Simulation summary

SnMgSSe, sheet, +2.25% biaxial strain in its plane | HSE06 hybrid DFT (remark: doubtful) | E_vac − E_VBM 6.2 eV
Ag2BrI, free-standing 2D crystal | HSEsol (remark: doubtful) | E_vac − E_VBM 6.9 eV
WMoS3Se, free-standing 2D crystal, uniaxially strained in-plane by -1%, normal to a shortest lattice vector | HSE06 hybrid DFT (remark: doubtful) | E_vac − E_VBM 6.3 eV
antimony(III) sulfide, free-standing 2D crystal, uniaxial strain εxx = -1.6%, x ∥ shortest lattice vector | PBEsol+D3 | E_vac − E_VBM 5.5 eV